Computed values

According to r²SCAN, Ti$_{2}$BO (space group I4$_{1}$/amd, tetragonal) has a compression modulus of 219 GPa.
According to r²SCAN+rVV10, CdHfN$_{2}$ (space group R-3m, rhombohedral) has a shear modulus of 79 GPa and an E-modulus of 208 GPa.
At the r²SCAN level, Eu$_{4}$MgC$_{3}$P$_{2}$ (space group Pnma, orthorhombic) shows a mean atomic volume of 19.6 Å³ per atom.
According to r²SCAN, Ta$_{4}$CN$_{3}$ (space group P6$_{3}$/mmc, hexagonal) (species: O2) has a negative of the reaction energy for O$_{2}$ uptake of 7.64 eV per molecule and an O$_{2}$ uptake by weight in the first reaction step of 6.2 %.
According to r²SCAN, geikielite (MgTiO$_{3}$) (space group R-3, rhombohedral) has an energy cost of the most favourable interchange of two atoms of different species of 1.46 eV.
At the r²SCAN+rVV10 level, ordered SbTe$_{0.5}$Se$_{1.5}$ (space group P2$_{1}$/m, monoclinic) shows a mean atomic volume of 29.2 Å³ per atom.
According to r²SCAN, Pa3As4 (space group I-43d) has a mass density of 10.37 g cm⁻³, an energy relative to competing phases of -39 meV atom⁻¹, a cohesive energy E$_{c}$ of 5.56 eV atom⁻¹ and an electronic DOS g(E$_{F}$) of 1.31 per eV per atom.
At the r²SCAN level, CaW$_{4}$Ru$_{45}$Os$_{6}$ (space group P-6m2, hexagonal) shows an E-modulus of 469 GPa.
According to PBEsol, the (131) surface of VNiB$_{3}$ (space group Cmcm, orthorhombic) (treated as non-magnetic) has an E$_{vac}$ − E$_{F}$ of 4.93 eV.
At the r²SCAN+rVV10 level, YAg$_{5}$Te$_{4}$ (space group C2/c, monoclinic) shows a static relative permittivity ε$_{r}$ screening a point charge of 21.4.
According to G0W0@r²SCAN, before the exciton, Sn$_{3}$Si$_{2}$O(PO$_{4}$)$_{6}$ (space group R-3, rhombohedral) has a theoretical fundamental gap from G0W0 without electron–hole interaction of 7.96 eV.
At the r²SCAN+rVV10 level, Ag$_{2}$Cu$_{2}$Te$_{3}$I$_{2}$ (space group P-3m1, trigonal) shows a formation enthalpy of 0.05 eV atom⁻¹.